Simulation summary

monoclinic CsSbO$_2$ [C2/c, #15]
functional: DD-r²SCANH with spin-orbit coupling
theoretical electronic band gap: 4.61 eV

monoclinic LuScO$_2$Cl$_2$ [P2/m, #10]
functional: DD-r²SCANH with spin-orbit coupling
theoretical electronic band gap: 6.76 eV

NiBe [Pm-3m]
functional: r2SCAN meta-GGA
theoretical electronic band gap: 0.00 eV

tetragonal SrAl$_2$S$_4$ [I4/m, #87]
functional: HSE06 hybrid DFT
theoretical electronic band gap: 4.59 eV